Computed values

Formula; System; Functional; Al-Cl distance (bond that the reaction forms) [Å]; Al-Cl Mayer bond order (bond that the reaction forms)
the product complex of the gas-phase ligand exchange SiHCl(CH3)2 + Al(CH3)3 → SiH(CH3)3 + Al(CH3)2Cl; singlet; ωB97X-D3(BJ); 2.14; 1.02
reaction intermediate of NiCl2 + AlI3 → NiClI + AlClI2 (ligand exchange, gas phase); multiplicity = 3, bonds present: both old and new; ωB97X-V; 2.20; 0.84